First-principles data

1. orthorhombic La4SiO8 (space group Pnma), substitutional chlorine impurity at the oxygen site (ClO), Wyckoff 8d, x = 0.0, y = 0.51, z = 0.26, optimal growth conditions for forming this defect: r2SCAN with HSE06 band edges formation energy E_f of the defect with charge +1 for a Fermi level at the top of the valence band -1.82 eV
2. tetragonal copper indium telluride (space group I-42d), tellurium monovacancy (VTe), Δμ at the growth limit of lowest defect ΔHf: r2SCAN+rVV10 with HSE06 band edges formation energy E_f of the defect with charge +2 for a Fermi level at the top of the valence band 2.26 eV, formation energy E_f of the defect with charge 0 for a Fermi level at the top of the valence band 1.79 eV, formation energy E_f of the defect with charge -1 for a Fermi level at the top of the valence band 2.60 eV, formation energy E_f of the defect with charge -2 for a Fermi level at the top of the valence band 3.53 eV
3. triclinic Ag10Si3S11 (space group P-1), substitutional aluminum impurity at the silicon site (AlSi), 2i site at (0.19, 0.18, 0.06), under the growth conditions most favorable for the defect: r2SCAN with HSE06 band edges formation energy E_f of the defect with charge 0 for a Fermi level at the top of the valence band 1.01 eV, formation energy E_f of the defect with charge -1 for a Fermi level at the top of the valence band 1.17 eV
4. Au2(SeO3)2(SeO4) (space group Cmc21), Sr on Au's site, in equilibrium with the phases into which the crystal would decompose: r2SCAN+rVV10 with HSE06 band edges (remark: further charges may be stable) formation energy E_f of the defect with charge 0 for a Fermi level at the top of the valence band 2.95 eV, formation energy E_f of the defect with charge -1 for a Fermi level at the top of the valence band 4.38 eV